gadolinium palladium antimonide GdPdSb, film with its surfaces parallel to the (101̄0) planes, about 8 Å thick by LDA+U -> magnetization M 2.35 μ_B/atom
orthorhombic Ti₃GeC (space group #63) by HSEsol -> computed bandgap energy 0.00 eV
YRh2Zn2 (space group P4/mbm) by HSE12 -> computed bandgap energy 0.00 eV
monoclinic MgSnSi₂O₇ (space group #5), Ge substitutional on Si, 1 in 6 by MACE-MPA-0+D3(BJ) (machine-learned potential) -> substitutional energy 3.41 eV
monoclinic rubidium sodium manganese oxide Rb₂NaMnO₄ (space group #11) by r2SCAN+rVV10 -> maximum atom-resolved spin moment 1.544 μB
D03 Fe₃Ge(110), 4.0 Å film by r²SCAN -> work function 4.51 eV
tetragonal intermetallic V₇Cr(100) (space group #139), 4.2 Å film by PET-OMat-S (machine-learned potential) -> E_surf 2.48 J/m^2
BaSrMg12Zn8 (space group P-6m2) by PET-OMAD-S (machine-learned potential) -> C44 29.36 GPa, maximum zone-centre phonon frequency ω_max of the modelled cell 265.3 1/cm, ΔE_mix vs. P6̄m2 BaMg₆Zn₄ and P6̄m2 SrMg₆Zn₄ -0.150 meV per atom, Poisson's ratio from the Hill-averaged bulk and shear moduli 0.233, longitudinal sound speed in the polycrystalline material 4.466 km/s, shear sound speed (polycrystalline) 2.636 km/s
tetragonal hafnium tantalum germanide HfTa₂Ge₂ (space group #127) by PBEsol -> C33 292.9 GPa, C44 122.2 GPa, maximum zone-centre phonon frequency ω_max of the modelled cell 277.1 1/cm, Poisson's ratio from the Hill-averaged bulk and shear moduli 0.257, longitudinal sound speed in the polycrystalline material 4.937 km/s, shear sound speed (polycrystalline) 2.825 km/s
Pd4Te (space group P-421c) by vdW-DF3-opt1 (remark: doubtful: it includes the strain energy of another functional's geometry) -> formation enthalpy -0.11 eV per atom
monoclinic lanthanum palladium platinum silicide La₂Pd₅PtSi (space group #8) by SevenNet-l3i5 (machine-learned potential) -> average volume per atom 19.1 Å³ per atom
orthorhombic potassium sodium palladium selenide KNaPdSe₂ (space group #36), Fe substitutional on Pd, 1 in 6 by PET-OMat-S (machine-learned potential) -> substitutional energy 0.88 eV
tetragonal strontium iron selenide SrFe₂Se₄ (space group #87) by SevenNet-0 (machine-learned potential) -> average volume per atom 23.7 Å³ per atom
monoclinic Pb₃Sn₃SeTe₅ (space group #10), Bi substitutional on Pb (next to 6 Te), 1 in 6 by LDA -> substitutional energy 0.94 eV
TiRu3Al2 (space group P4/mmm), neutral Al-on-Ti antisite, 24-atom cell by rMS-RPBEl -> near-Fermi-level density of states (DOS, window half-width ≈ 0.4 eV) 0.663 states/eV per atom
tetragonal intermetallic Ag₁₂CuIn₃ (space group #123), neutral interstitial In, 32-atom cell, from the pure elements by r²SCAN (remark: doubtful) -> defect formation enthalpy ΔHf 2.95 eV
β-indium(II) selenide (space group #194), Sc substitutional on In, 1 in 16 by HSE06+D3(BJ) -> substitutional energy -1.42 eV
ScAuAg (space group P4/nmm) by PET-OMat-S (machine-learned potential) -> Voigt–Reuss–Hill shear modulus 42.04 GPa, polycrystalline Young's modulus (Hill) 110.2 GPa, C11 120.4 GPa, C12 88.60 GPa, C13 68.31 GPa, C33 185.4 GPa
hexagonal intermetallic PtCu₃ (space group #194) by r²SCAN -> a 5.220 angstrom, cell length c 4.238 angstrom
tetragonal intermetallic CrPdAu₂ (space group #123) by PBEsol -> near-Fermi-level density of states (DOS, window half-width ≈ 0.4 eV) 0.670 states/eV per atom, DOS spin polarization near EF 80.34 %, Voigt–Reuss–Hill shear modulus 52.88 GPa, polycrystalline Young's modulus (Hill) 143.9 GPa, C11 220.6 GPa, C12 139.8 GPa
tetragonal intermetallic LaAuIn₅ (space group #123), neutral La-on-Au antisite defect, 28-atom cell, from the pure elements by vdW-DF-C09 (remark: doubtful: it includes the strain energy of another functional's geometry) -> defect formation enthalpy ΔHf 2.25 eV
orthorhombic Cs₂AsPS₆ (space group #44) by r²SCAN -> formation enthalpy -0.75 eV per atom
Fe6SiGe2 (space group P-62m) by PBEsol+DMFT -> maximum PM-phase persistent d-shell moment 1.696 μB, instantaneous d-shell moment (maximum over sites) 2.241 μB, quasi-particle mass in units of the bare band mass 3.492
Bi2In2Sb2Te9 (space group Cm) by PBEsol+D3 -> near-Fermi-level density of states (DOS, window half-width ≈ 0.4 eV) 0.209 states/eV per atom
rhombohedral SnGeBi₂Te₅ (space group #160), Cu substitutional on Sn, 1 in 4 by LDA -> computed maximum gap around the Fermi energy 0.245 eV, computed occupied-unoccupied gap 0.000 eV
tetragonal intermetallic Ba₂SrMg (space group #123) by optPBE-vdW -> near-Fermi-level density of states (DOS, window half-width ≈ 0.4 eV) 1.315 states/eV per atom
Fe5Al8 (space group I-43m), Pt substituting for Fe (12-fold site), 1 in 10 by r²SCAN -> a 8.829 angstrom, mean dopant–neighbour distance over the 12 closest atoms 2.676 angstrom, ΔV/V (per-atom volumes) 1.827 %
orthorhombic CuAgGa₄As₂Te₄ (space group #21) by r²SCAN -> Debye temperature derived from elastic moduli 242.3 K
cubic intermetallic RuPdGaAl (space group #216), Ni substitutional on Al, 25% Ni by vdW-DF2 -> near-Fermi-level density of states (DOS, window half-width ≈ 0.4 eV) 0.652 states/eV per atom
rhombohedral zirconium niobium oxide ZrNb₃O₆ (space group #148), W substitutional on Nb, 1 in 12 by DD-r2SCANH (remark: doubtful) -> computed maximum gap around the Fermi energy 1.271 eV
rhombohedral magnesium chromium vanadium sulfide MgCr₃VS₈ (space group #160), Ti substitutional on Cr, 1 in 6 by TM -> total spin moment per cell 16 μB, maximum atom-resolved spin moment 2.816 μB
orthorhombic gadolinium cobalt silicide GdCoSi₃ (space group #42) by PBEsol -> a 5.696 angstrom, b-axis length 5.699 angstrom, cell length c 9.465 angstrom, ρ_calc 6.495 g cm⁻³, average nearest-neighbor distance ⟨dNN⟩ 2.355 angstrom, average nearest-neighbor distance for silicon atoms 2.217 angstrom